According to r2SCAN meta-GGA, InGaAl2S6 (C2/c) has a field gradient Vzz (In) of -17.3 ×10²¹ V/m², a field gradient's asymmetry (In) of 0.42, a quadrupole coupling size (In) of 323 MHz, a highest NQR line (In) of 53.1 MHz, a field gradient Vzz (Ga) of 5.96 ×10²¹ V/m² and a field gradient's asymmetry (Ga) of 0.43.
At the r2SCAN meta-GGA level, Na2CdInO4 (P2/m) shows a net moment of 0.12 μB/atom.
At the r2SCAN meta-GGA level, Ca3CrN3 (P63/m) shows a mean Bader basin volume (Ca) of 13.9 Å³, a mean Bader basin volume (Cr) of 14.3 Å³ and a mean Bader basin volume (N) of 17.7 Å³.
At the r2SCAN meta-GGA level, Y6P2SeS3 (C2/m) shows a mean Bader basin volume (Y) of 15.3 Å³, a mean Bader basin volume (P) of 30.0 Å³, a mean Bader basin volume (Se) of 30.6 Å³ and a mean Bader basin volume (S) of 28.0 Å³.
At the r2SCAN meta-GGA level, AgAu4Ge (Amm2) shows a mean Bader charge (Ag) of 0.26 e, a mean Bader charge (Au) of -0.17 e and a mean Bader charge (Ge) of 0.41 e.
According to r2SCAN meta-GGA, NaBi3O4Br2 (Amm2) has a mean electron mass of 0.54 m_e.
According to r2SCAN shifted to the HSE06 gap, KLi2SrH5 (P4/mmm) has a computed onset above band gap of 2.15 eV, an onset of direct absorption at 10 per μm of 4.54 eV, a direct absorption at 589 nm of 0.00 per μm and an efficiency of an ideal solar cell 0.5 μm thick by direct absorption of 0.2 %.
At the r2SCAN meta-GGA level, Bi(SO4)F (C2/m) shows a mean Bader charge (Bi) of 2.27 e, a mean Bader charge (S) of 4.09 e, a mean Bader charge (O) of -1.40 e and a mean Bader charge (F) of -0.74 e.
According to r2SCAN meta-GGA, chromium mononitride (CrN) (I4/m) has an electrons per atom (filled shells, Cr 3d) of 4.6, a band centre from the Fermi level (filled shells, Cr 3d) of -3.11 eV, an electrons per atom (filled shells, N 2p) of 4.0 and a band centre from the Fermi level (filled shells, N 2p) of -5.49 eV.
At the r2SCAN meta-GGA level, LaZr2Pt2 (I4/mmm) shows a colour CIELAB (L*) of 79, a colour CIELAB (a*) of -3, a colour CIELAB (b*) of 9 and a colour CIELAB (C*) of 10.
At the r2SCAN meta-GGA level, Ca4SiP4 (P4_2/nmc) shows a distance to the next valence band of 0.00 eV.
According to r2SCAN meta-GGA, Ru5GeSi4 (P4/mmm) has a nearest neighbours (Ru–Si) of 2.52 Å and a nearest neighbours (Ru–Ge) of 2.59 Å.
According to HSE06 hybrid DFT, C12H19Cl3O2 (P21) has a computed least direct gap of 6.00 eV and a computed band gap with spin-orbit coupling of 5.98 eV.
At the r2SCAN+rVV10 level, Cd2SnSiAs4 (I-42m) shows a reflectance (450 nm) of 37 %, a reflectance (550 nm) of 34 %, a reflectance (633 nm) of 33 % and a reflectance (650 nm) of 33 %.
At the r2SCAN meta-GGA level, Pt5Ga3 (Pbam) shows a mean Bader basin volume (Pt) of 17.6 Å³ and a mean Bader basin volume (Ga) of 10.3 Å³.
At the r2SCAN meta-GGA level, Hf4AgIn3 (I4/mmm) shows a computed band gap with spin-orbit coupling of 0.00 eV.